## Cd5ZnS2Te4 [Cm], +3% biaxial strain in the (001) plane
DFT (PBEsol) results
remark: doubtful: two programs disagree under PBEsol
E_strain: 12.46 meV/atom